First-principles data

Crystal & Space group & Theory & Remark & Formation energy [eV/atom] \\
\hline
tetragonal FeBi$_2$ & I4/mcm, tetragonal & hybrid DFT (HSE06) & doubtful & 0.22 \\